Simulation summary

| crystal | symmetry | system | method | result |
|---|---|---|---|---|
| Rb2TcCl2I4 | C2/m | (110) surface, 18.3 Å film | r²SCAN+SOC | work function 5.36 eV |
| rhombohedral Co1 Mg1 O3 | R-3 | (0001) slab, d_slab = 18.0 Å | vdW-DF | calculated energy gap 0.00 eV |